Within LAK on r2SCAN geometries, AlN:Sn (P6₃mc) with [Sn] = 6.7×10²⁰ cm⁻³ (1.39% of Al sites) (periodically doped with neutral impurities, r2SCAN cell parameters from before doping, excluding SOC) (remark: not checked against measurements; the conduction band edge is ill-defined) is found to have a ΔE on doping of the lowest split CBM level (minority spin) of -0.576 eV, a spectral weight, lowest split CBM level (minority spin) of 41 %, an energy shift on doping of the second-lowest component of the split conduction band minimum in the minority-spin channel of 0.214 eV and a host CBM character of the second-lowest CBM-derived minority-spin level of 55 %. cubic SrTiO3 (Pm-3m) doped with Ge on 6.25% of the Ti sites (1.0×10²¹ cm⁻³) (periodically doped with neutral impurities, r2SCAN cell parameters from before doping, excluding SOC) was studied in TASK on r2SCAN geometries (remark: not checked against measurements), where its shift of the lowest split CBM level upon doping equals 0.033 eV, its spectral weight (split conduction band edge, lowest level) equals 79 %, its doping-induced shift of the second-lowest level of the split conduction band edge equals 0.243 eV and its fraction of conduction-band-edge spectral weight in the second lowest of the split levels equals 15 %. Within LAK on r2SCAN geometries, GaAlAs2 (P-4m2) with Si on 3.12% of the Ga sites (3.4×10²⁰ cm⁻³) (ordered alloy, periodic array of neutral dopants, at the undoped r2SCAN lattice, no spin-orbit coupling) (remark: not checked against measurements) is found to have a shift of the lowest split CBM level upon doping of -0.154 eV, a spectral weight (split conduction band edge, lowest level) of 37 %, a doping-induced shift of the second-lowest level of the split conduction band edge of -0.043 eV, a fraction of conduction-band-edge spectral weight in the second lowest of the split levels of 48 %, a doping-induced conduction band edge shift ΔEc for the third split level from the bottom of 0.094 eV and a spectral weight of the third-lowest CBM-derived level of 9 %. Within r²SCAN, AlSb (F-43m) with S on 3.12% of the Sb sites (5.4×10²⁰ cm⁻³) (periodic array of neutral dopants, at the undoped r2SCAN+rVV10 lattice, no spin-orbit coupling) (remark: not checked against measurements; its carriers are neither clearly free nor bound; the conduction band edge is ill-defined) is found to have a shift of the lowest split CBM level upon doping of -0.162 eV, a spectral weight (split conduction band edge, lowest level) of 35 %, a doping-induced shift of the second-lowest level of the split conduction band edge of 0.043 eV and a fraction of conduction-band-edge spectral weight in the second lowest of the split levels of 61 %. 2H-WS2:I (P63/mmc, 6.25% S-site substitution, [I] = 2.3×10²¹ cm⁻³) (neutral dopants periodically arranged in the layered bulk, cell fixed to the undoped r2SCAN+rVV10 one, spin-orbit interaction omitted) was studied in r2SCAN on r2SCAN+rVV10 geometries (remark: not checked against measurements), where its shift of the lowest split CBM level upon doping equals -0.507 eV, its spectral weight (split conduction band edge, lowest level) equals 28 %, its doping-induced shift of the second-lowest level of the split conduction band edge equals -0.148 eV and its fraction of conduction-band-edge spectral weight in the second lowest of the split levels equals 54 %. ZnO (P63mc) at a doping level of 2.6×10²¹ cm⁻³ (6.25% substitution of Zn by Tl) (periodically doped with neutral impurities, r2SCAN cell parameters from before doping, excluding SOC) was studied in r²SCAN (remark: not checked against measurements), where its shift of the lowest split CBM level upon doping equals -0.675 eV, its spectral weight (split conduction band edge, lowest level) equals 80 %, its doping-induced shift of the second-lowest level of the split conduction band edge equals 1.545 eV and its fraction of conduction-band-edge spectral weight in the second lowest of the split levels equals 17 %. bulk SiGe (F-43m) in which 1.56% of the germanium sites are occupied by vanadium (impurity density 3.7×10²⁰ cm⁻³) (neutral dopants arranged periodically in an ordered alloy, fixed undoped r2SCAN cell, without spin-orbit interaction) was studied in LAK on r2SCAN geometries (remark: not checked against measurements), where its shift ΔE of the lowest CBM-derived majority-spin level upon doping equals 0.025 eV, its lowest majority-spin CBM sublevel spectral weight equals 77 %, its dopant-induced energy shift of the second-lowest level arising from conduction-band-edge splitting in the majority-spin channel equals 0.151 eV and its percentage spectral weight of the second-lowest split CBM level, majority-spin channel equals 12 %. Within r²SCAN, MgZnO2 (Pmc21) with W replacing 6.25% of the Mg atoms, i.e. 1.3×10²¹ W atoms per cm³ (long-range-ordered alloy, q = 0 dopant with periodic images, r2SCAN lattice of the undoped host, site point group m, no SOC) (remark: not checked against measurements; another form is close in energy, and other methods may prefer it; the conduction band edge is ill-defined) is found to have a shift ΔE of the lowest CBM-derived majority-spin level upon doping of -0.735 eV, a lowest majority-spin CBM sublevel spectral weight of 54 %, a dopant-induced energy shift of the second-lowest level arising from conduction-band-edge splitting in the majority-spin channel of 0.625 eV and a percentage spectral weight of the second-lowest split CBM level, majority-spin channel of 43 %. Within HSE06 on r2SCAN+rVV10 geometries, HfS2 (P-3m1) with Nb on 11.1% of the Hf sites (1.7×10²¹ cm⁻³) (bulk layered crystal, periodic array of neutral dopants, at the undoped r2SCAN+rVV10 lattice, no spin-orbit coupling) (remark: not checked against measurements; its carriers are neither clearly free nor bound; the conduction band edge is ill-defined) is found to have a shift ΔE of the lowest CBM-derived majority-spin level upon doping of -0.806 eV, a lowest majority-spin CBM sublevel spectral weight of 45 %, a dopant-induced energy shift of the second-lowest level arising from conduction-band-edge splitting in the majority-spin channel of 0.016 eV, a percentage spectral weight of the second-lowest split CBM level, majority-spin channel of 19 %, a shift upon doping of the third-lowest split CB-edge level, spin-majority of 0.375 eV and a majority-spin weight of the third-lowest level split from the CBM of 33 %. crystalline GaAlAs2 (P-4m2) with 6.8×10²⁰ cm⁻³ of Se impurities at 3.12% As-site occupancy (neutral dopants arranged periodically in an ordered alloy, fixed undoped r2SCAN cell, without spin-orbit interaction) was studied in LAK on r2SCAN geometries (remark: not checked against measurements), where its shift of the lowest split CBM level upon doping equals -0.142 eV, its spectral weight (split conduction band edge, lowest level) equals 40 %, its doping-induced shift of the second-lowest level of the split conduction band edge equals -0.041 eV, its fraction of conduction-band-edge spectral weight in the second lowest of the split levels equals 49 %, its doping-induced conduction band edge shift ΔEc for the third split level from the bottom equals 0.087 eV and its spectral weight of the third-lowest CBM-derived level equals 7 %. Within TASK on r2SCAN geometries, bulk AlSb (F-43m) in which 3.12% of the aluminum sites are occupied by silicon (impurity density 5.4×10²⁰ cm⁻³) (ordered doping with neutral centers, lattice parameters constrained to undoped r2SCAN+rVV10 values, excluding spin-orbit coupling) (remark: not checked against measurements; the conduction band edge is ill-defined) is found to have a ΔE on doping of the lowest split CBM level (minority spin) of -0.192 eV, a spectral weight, lowest split CBM level (minority spin) of 27 %, an energy shift on doping of the second-lowest component of the split conduction band minimum in the minority-spin channel of 0.017 eV and a host CBM character of the second-lowest CBM-derived minority-spin level of 66 %. Within r²SCAN, In2O3 (cubic, Ia-3) with a substitutional Te content of 9.5×10²⁰/cm³ (3.12% of In lattice sites) (neutral dopants periodically arranged on sites of symmetry 3 with 6-fold oxygen coordination, undoped lattice constants from r2SCAN, SOC omitted) (remark: not checked against measurements; another form is close in energy, and other methods may prefer it) is found to have a shift of the lowest split CBM level upon doping of -0.965 eV, a spectral weight (split conduction band edge, lowest level) of 37 %, a doping-induced shift of the second-lowest level of the split conduction band edge of 0.417 eV and a fraction of conduction-band-edge spectral weight in the second lowest of the split levels of 61 %.